First-principles data

compound & symmetry & system & theory & remark & result \\
\hline
PdSrSi3 & I4mm & - & PET-OMAD-S (machine-learned potential) & - & formation energy -0.61 eV/atom \\
AgCu2AlS4 & I-42m & Cd substituting for Al, 1 in 4 & PBEsol & - & density of states within about 0.4 eV of the Fermi level 0.629 states/eV per atom \\
Ta2Al3 & Fdd2 & (100) surface, 6.8 Å film & LDA & - & density of states within about 0.2 eV of the Fermi level 0.531 states/eV per atom \\
Sc5SbSe4 & C2/m & tellurium substitutional on selenium (Te_Se) (site 1 of 2), 1 of 12 replaced & PBEsol & - & substitution energy 0.97 eV \\
LaIrAl & - & (010) film, about 8 Å thick (on the ordered crystal's own axes), with Sb for the outermost Al & MS0 & - & density of states within about 0.2 eV of the Fermi level 0.552 states/eV per atom \\
Zr4CoPd & P4/mcc & - & r2SCAN+rVV10 & - & volume 19.0 Å³/atom \\
In2Ga5Sb7 & I-4m2 & Al substituting for Ga (site 2 of 3), 1 in 10 & HSE06 & doubtful: it includes the strain energy of another functional's geometry & substitution energy -0.06 eV \\
TaTlF6 & R-3 & neutral vacant thallium site (Va_Tl), supercell of 32 atoms & HSE06 & doubtful: the run may have ended in a false, metastable or unconverged electronic or spin state & calculated widest gap near the Fermi level 3.663 eV; net spin moment of the cell 0.994 μB; largest spin moment on one atom 0.213 μB \\
Pd4V3 & P6/mmm & neutral vacant vanadium site (Va_V), 28-atom supercell, Pd-rich conditions & PBEsol & - & formation energy 1.20 eV \\
CuLaBaS3 & Pnma & zinc substitutional on copper (Zn_Cu), 1 of 8 replaced & r2SCAN & - & substitution energy 0.39 eV \\
Nb3Au & Pm-3n & Zr substituting for Nb, 1 in 24 & r2SCAN & - & lattice constant a 5.229 Å; mean distance from the doped site to its 14 nearest neighbours 3.069 Å; change in volume per atom 0.735 % \\
Zr2MoGe6 & C222 & - & PBEsol & - & volume 16.6 Å³/atom \\
LaPt2B2C & I4/mmm & (100) surface, 5.8 Å film & HSE06 & - & work function 4.09 eV \\
MnTi3O8 & Cm & - & LDA & - & largest spin moment on one atom 2.776 μB \\
Rh8Ru & - & film with its surfaces parallel to the (100) planes, around 8 Å thick, {110} surface in the parent cubic setting, substitutional Ni on the outermost Rh sites & PBEsol & doubtful & density of states within about 0.2 eV of the Fermi level 1.600 states/eV per atom \\
ScOI (scandium oxyiodide) & - & 2D slab & r2SCAN & - & lattice constant a 3.870 Å; lattice constant b 7.223 Å; height between the outermost atoms 6.440 Å \\
CdCa2SbBr3 & P4/mmm & - & r2SCAN & - & density of states within about 0.4 eV of the Fermi level 0.160 states/eV per atom \\
Ru4CrTi3 & P4/mmm & neutral vacant chromium site (Va_Cr), supercell of 32 atoms & r2SCAN & doubtful & net spin moment of the cell 5.201 μB \\
HfK2H6 & P-62m & (10-10)-oriented surface, 21.7 Å thick & TASK & - & ionization energy 3.78 eV \\
FeY8Sb3Te2Se2 & C2/m & - & PBEsol & - & density of states within about 0.4 eV of the Fermi level 0.536 states/eV per atom; energy of mixing from Y8FeSb3Te4 and Y8FeSb3Se4 in the R-3m structure -9.131 meV/atom \\
GaB4As5 & Imm2 & (100) surface, 5.2 Å film & LAK & - & electron affinity 5.47 eV \\
FrPbBi & Imm2 & (010) surface, 14.3 Å film & PBEsol & - & electron affinity 3.17 eV \\
In2Zr & I4_1/amd & (001)-oriented surface, 6.8 Å thick & r2SCAN & - & mean distance to the nearest neighbour 3.059 Å; distance between the film's outermost nuclei 5.024 Å; shortest distance between two atoms 3.014 Å \\
PbF3 & - & (001) film, about 9 Å thick, with Br for the outermost F & r2SCAN & - & electron affinity 5.06 eV \\